Simulation summary

* Mo1 S5 Se1 W2, free-standing 2D crystal, -0.5% uniaxial strain along a shortest lattice vector: DFT-PBEsol energy relative to the unstrained structure 0.342 meV atom⁻¹, uniaxial stress as force per unit width (positive for tension) -0.704 N/m
* W2MoSi6 (C222), +1.5% biaxial strain in the (001) plane: DFT (LDA) energy relative to the unstrained structure 7.764 meV atom⁻¹, average in-plane stress (tensile positive) 6.245 GPa
* delafossite CuInO₂ (R3̄m, no. 166), +2.25% biaxial strain in the (11-20) plane: DFT-PBEsol energy relative to the unstrained structure 11.30 meV atom⁻¹, average in-plane stress (tensile positive) 5.813 GPa
* Al2SeS (P-6m2), +0.75% biaxial strain in the (0001) plane: revPBE+D3(BJ) energy relative to the unstrained structure 1.016 meV atom⁻¹, average in-plane stress (tensile positive) 0.980 GPa
* monoclinic Ge2 Ni2 Pd3 Si1 V1 (Pm, no. 6), +1.2% biaxial strain in the (001) plane: SevenNet-0 (machine-learned potential) energy relative to the unstrained structure 1.782 meV atom⁻¹, average in-plane stress (tensile positive) 1.688 GPa
* HfZr2MoC2N2 (Cm), +2.25% biaxial strain in the (001) plane: MACE-MPA-0 (machine-learned potential) energy relative to the unstrained structure 11.75 meV atom⁻¹, average in-plane stress (tensile positive) 6.575 GPa
* tetragonal O4 Si1 Zr1 (I4̄m2, no. 119), -3.6% biaxial strain in the (001) plane, other dimensions held: rigid-ion Morse (force field) (remark: doubtful: it relaxed to a cell whose proportions differ from the given one's by over 8%) energy relative to the unstrained structure 59.00 meV atom⁻¹, average in-plane stress (tensile positive) -24.75 GPa
* rhombohedral BaTiO₃, -1.6% uniaxial strain along [0001]: rigid-ion Morse (force field) (remark: doubtful) energy relative to the unstrained structure 3.263 meV atom⁻¹, uniaxial stress (tension positive) -5.084 GPa
* orthorhombic Ge1 Si1 (Pmma, no. 51), +1.2% biaxial strain in the (100) plane: Tersoff (force field) energy relative to the unstrained structure 3.471 meV atom⁻¹, average in-plane stress (tensile positive) 2.139 GPa
* trigonal Al1 Ga1 N2 (P3m1, no. 156), +1% biaxial strain in the (0001) plane: PET-OMAD-S+D3(BJ) (machine-learned potential) energy relative to the unstrained structure 2.870 meV atom⁻¹, average in-plane stress (tensile positive) 4.228 GPa
* WZ AlAs, -1% biaxial strain in the (10-10) plane: SevenNet-l3i5+D3(BJ) (machine-learned potential) energy relative to the unstrained structure 1.785 meV atom⁻¹, average in-plane stress (tensile positive) -1.268 GPa
* cubic CsPbBr₃ (Pm3̄m, no. 221), -2.4% uniaxial strain along [111], other dimensions held: SevenNet-l3i5 (machine-learned potential) energy relative to the unstrained structure 1.892 meV atom⁻¹, uniaxial stress (tension positive) -0.589 GPa
* thiospinel CuTi₂S₄, -1% biaxial strain in the (001) plane: DFT (LDA) energy relative to the unstrained structure 1.602 meV atom⁻¹, average in-plane stress (tensile positive) -1.601 GPa
* W3MoO12 (Pmmm), -1% uniaxial strain along [100]: DFT-PBE energy relative to the unstrained structure 2.724 meV atom⁻¹, uniaxial stress (tension positive) -6.123 GPa
* hexagonal Co1 Cu1 (P6̄m2, no. 187), -0.8% uniaxial strain along [11-20]: PET-OMat-S (machine-learned potential) energy relative to the unstrained structure 0.504 meV atom⁻¹, uniaxial stress (tension positive) -1.750 GPa
* CuIn5S4Se4 (Cmm2), -4.5% uniaxial strain along [010], other dimensions held: DFT-PBE energy relative to the unstrained structure 10.71 meV atom⁻¹, uniaxial stress (tension positive) -2.796 GPa
* Hf1 S2, free-standing 2D crystal, +1.5% biaxial strain in its plane: DFT-r2SCAN energy relative to the unstrained structure 4.565 meV atom⁻¹, average in-plane stress σ2D (+ tensile, − compressive) 1.481 N/m
* rhombohedral La1 Rb1 S2 (R3̄m, no. 166), -2% biaxial strain in the (0001) plane: DFT-PBE energy relative to the unstrained structure 6.854 meV atom⁻¹, average in-plane stress (tensile positive) -1.746 GPa
* monoclinic Ge1 Mg1 O3 (C2/m, no. 12), +2% biaxial strain in the (001) plane: MACE-MPA-0 (machine-learned potential) energy relative to the unstrained structure 6.894 meV atom⁻¹, average in-plane stress (tensile positive) 4.699 GPa
* monoclinic Ge4 Ni1 Pt7 Si4 (Pm, no. 6), +1.5% biaxial strain in the (001) plane: SevenNet-l3i5 (machine-learned potential) energy relative to the unstrained structure 2.497 meV atom⁻¹, average in-plane stress (tensile positive) 1.663 GPa
* S7 Se1 Ti4, free-standing 2D crystal, -1.5% uniaxial strain along a shortest lattice vector: DFT (LDA) (remark: doubtful: the cells may differ in a second way, such as a distortion that only some of them made, so their differences needn't come from the stated change) energy relative to the unstrained structure 1.879 meV atom⁻¹, uniaxial stress as force per unit width (positive for tension) -1.382 N/m
* WMoSe2Te2 (P-6m2), +0.75% biaxial strain in the (0001) plane: PET-OMat-S+D3(BJ) (machine-learned potential) energy relative to the unstrained structure 1.491 meV atom⁻¹, average in-plane stress (tensile positive) 1.432 GPa
* Ge5Sn3 (P3m1), -3.6% uniaxial strain along [0001]: DFT-PBE (remark: doubtful) energy relative to the unstrained structure 12.41 meV atom⁻¹
* orthorhombic Hf1 O8 Ta1 Ti2 (Pmmm, no. 47), +1% biaxial strain in the (001) plane: CHGNet 0.3.0 (machine-learned potential) energy relative to the unstrained structure 3.262 meV atom⁻¹, average in-plane stress (tensile positive) 4.333 GPa
* Mo3 S8 W1, free-standing 2D crystal, +4.5% uniaxial strain along a shortest lattice vector: PET-MAD-S 1.6 (machine-learned potential) energy relative to the unstrained structure 22.03 meV atom⁻¹, uniaxial stress as force per unit width (positive for tension) 5.158 N/m
* monoclinic C1 Hf1 N1 Ti1 (Pm, no. 6), +1.6% uniaxial strain along [001], other dimensions held: MACE-MPA-0 (machine-learned potential) energy relative to the unstrained structure 4.292 meV atom⁻¹, uniaxial stress (tension positive) 7.581 GPa
* rhombohedral Ba₂BiTaO₆, +2% biaxial strain in the (0001) plane, other dimensions held: PET-OMAD-S (machine-learned potential) energy relative to the unstrained structure 11.37 meV atom⁻¹, average in-plane stress (tensile positive) 5.572 GPa
* rhombohedral Ca1 F4 Pb1 (R3̄m, no. 166), +2% biaxial strain in the (0001) plane: WC energy relative to the unstrained structure 4.215 meV atom⁻¹, average in-plane stress (tensile positive) 2.242 GPa
* trigonal S4 Se4 Sn3 Ti1 (P3m1, no. 156), -0.75% biaxial strain in the (0001) plane: PBE+D3(BJ) energy relative to the unstrained structure 1.218 meV atom⁻¹, average in-plane stress (tensile positive) -1.066 GPa
* CdHgAsI (R3m), +2.25% biaxial strain in the (11-20) plane: DFT-PBE energy relative to the unstrained structure 2.870 meV atom⁻¹, average in-plane stress (tensile positive) 0.611 GPa
* GeSi3 (P-4m2), +2.4% biaxial strain in the (100) plane: DFT-r2SCAN energy relative to the unstrained structure 15.28 meV atom⁻¹, average in-plane stress (tensile positive) 4.765 GPa
* monoclinic Co4 Hf1 Si4 Zr1 (C2/m, no. 12), +0.75% biaxial strain in the (100) plane: PET-OMAD-S (machine-learned potential) energy relative to the unstrained structure 1.536 meV atom⁻¹, average in-plane stress (tensile positive) 2.445 GPa